Simulation summary

1. MgSiS3, two-dimensional crystal: rev-vdW-DF2 near-Fermi-level density of states (DOS, window half-width ≈ 0.2 eV) 0.331 states/eV per atom
2. WSSe, sheet: hybrid DFT (HSE06) (remark: doubtful) IP 5.48 eV